crystal; symmetry; method; elastic stiffness constant C44 [GPa]
NaNbSe2; P63/mmc, No. 194; PET-OMAD-S (machine-learned potential); 31.53